DFT results

1. GaLuO3 (space group R3m): GGA-PBEsol (remark: without LO-TO splitting) highest-frequency Γ mode without LO–TO splitting 676 cm^-1
2. Zn4S3Te (space group R3m): r²SCAN computed minimum direct energy gap 0.707 eV
3. CoPd4Ni2Au (space group P4mm): GGA-PBEsol mean density of states in a window of roughly ±0.2 eV centred on EF 1.236 states/eV per atom, spin polarisation near the Fermi level -70.39 %, maximum spin magnetic moment on a single atom 2.020 μB
4. CaLa2HfO6 (space group P-6m2): SevenNet-l3i5 (machine-learned potential) formation energy -3.2 eV/atom